Simulation summary

Crystal & Space group & Functional & Result \\
\hline
Ag$_{2}$PO$_{4}$ & I4/mmm & r²SCAN & Ag 4d partial density of states at the Fermi level per eV per Ag atom 0.60; P 3p partial density of states at the Fermi level per eV per P atom 0.016; O 2p partial density of states at the Fermi level per eV per O atom 0.33 \\
Y$_{8}$As$_{4}$Se$_{3}$ & C2/m & r²SCAN+rVV10 & shortest Y–As bond length 2.82 Å; shortest Y–Se bond length 2.87 Å \\
Rb$_{2}$Al$_{2}$Sb$_{3}$ & C2/m & r²SCAN+rVV10 & avg. Bader vol. (Rb) 29.6 Å³; avg. Bader vol. (Al) 12.2 Å³; avg. Bader vol. (Sb) 51.1 Å³ \\
Ca$_{3}$MgGa$_{3}$ & Cmcm & r²SCAN & calculated band gap 0.00 eV \\
CsRbFeCl$_{4}$ & P$\bar{1}$ & r²SCAN+U+rVV10 & atomic volume 30.9 Å^3/atom \\
Pd$_{4}$BiAs & P2$_{1}$/m & r²SCAN & density of states at the Fermi level 0.44 per eV per atom \\
Ti$_{4}$PtZn$_{3}$ & Pmma & r²SCAN & calculated band gap including spin-orbit coupling 0.00 eV \\
BaFeCr2O8 & C2/m & r²SCAN+U & avg. spin mag. moment per Fe (own + induced) 4 μ_B \\
La$_{2}$Al$_{4}$O$_{9}$ & Pbam & r²SCAN & effective mass of electrons along the crystallographic c axis 3.3 m0; effective electron mass in the b direction 4.7 m0; m$_{e}$* along a 8.2 m0 \\
PuMnRuSi$_{2}$ & I$\bar{4}$m2 & r²SCAN & atomic volume 16.6 Å^3/atom \\
Ba$_{6}$RhN$_{2}$Br$_{3}$ & C2/m & r²SCAN+rVV10 & formation energy per atom -1.37 eV atom⁻¹ \\
FeRuRh$_{2}$ & I4/mmm & r²SCAN & absorption cross section per particle volume (C$_{abs}$/V) for a small sphere immersed in water, 400 to 700 nm 6.8 μm²/μm³; absorption cross section per particle volume (C$_{abs}$/V) for a small sphere immersed in water, 700 to 1350 nm 1.8 μm²/μm³ \\